Calculated properties

1. BaMgAsCl (space group P4/nmm): r²SCAN cell volume per atom 27.7 Å3/atom
2. Y2NiPtC (space group P4/mmm): r²SCAN cell volume per atom 17.7 Å3/atom
3. Sr2MnSnO6 (space group I4/m), -2.4% biaxial strain in the (001) plane: GGA-PBEsol cell volume per atom 11.6 Å3/atom
4. ScPtAu (space group I4mm): TM cell volume per atom 17.4 Å3/atom